First-principles data

With r2SCAN, we obtain for ordered Ta0.5Nb2.5Mo2Rh (space group I4/mmm) a near-Fermi-level density of states (DOS, window half-width ≈ 0.4 eV) of 0.662 states/eV per atom, a highest Γ-point phonon frequency of the simulation cell of 265.3 cm^-1 and a mixing energy relative to Ta3Mo2Rh and Nb3Mo2Rh in the P4/mmm structure of 1.094 meV atom⁻¹.
With HSE06, we obtain for ordered Y2Co2In0.5Ga0.5 (space group C2/m) (remark: doubtful: it relaxed to a cell whose proportions differ from the given one's by over 8%) a near-Fermi-level density of states (DOS, window half-width ≈ 0.4 eV) of 0.443 states/eV per atom, a degree of spin polarisation around E_F of -14.23 %, a largest single-site spin moment (m_max) of 1.924 μB and a mixing energy relative to Y2Co2Ga and Y2Co2In in the Immm structure of -120.4 meV atom⁻¹.
With PBEsol, we obtain for Ag3SbO4 (space group P-43n) (-1% uniaxial deformation along [110]) a near-Fermi-level density of states (DOS, window half-width ≈ 0.4 eV) of 0.386 states/eV per atom, an energy relative to the unstrained structure of 0.003 meV atom⁻¹ and a uniaxial stress σ (positive in tension) of -0.354 GPa.
With SCAN, we obtain for SrZn2Al2 (space group Fmmm) a near-Fermi-level density of states (DOS, window half-width ≈ 0.4 eV) of 0.367 states/eV per atom.